N dopant at the O site of amorphous In-Zn-O with cation ratio In:Zn = 1:2, O site with original O–In bond lengths of 2.11, 2.13, 2.26 and 2.32 Å, E<sub>F</sub> at the CBM, referenced to ½N<sub>2</sub> and ½O<sub>2</sub> by DFT-r2SCAN (remark: a learned potential made the glass; not checked against measurements, and a related check on crystals missed; a single hole may be bound too weakly; one site in one model) => E<sub>f</sub> (q = 0) 4.81 eV
Ru(CH<sub>3</sub>CH)* on Ru(0001) by optB88-vdW//rev-vdW-DF2 (remark: the same calculation in rev-vdW-DF2 missed its lab check) => formation energy relative to Ru(s), CH<sub>4</sub>(g) and H<sub>2</sub>(g) 2.38 eV